When N on O's site next to N on O's site in anatase TiO2 in I41/amd (charge -1, spin 1/2, about C1 symmetry, nucleus: Ti with 2 N at 1.87 to 1.96 Å and 4 O at 1.96 to 2.04 Å, 1.96 Å from the atom with the most spin) is calculated with r²SCAN on HSE06 geometries (remark: this charge is never the stable one), the quadrupole coupling eQVzz/h of ⁴⁷Ti is 24.9 MHz and the net spin on the atom (in its Voronoi cell) is -0.046 electrons.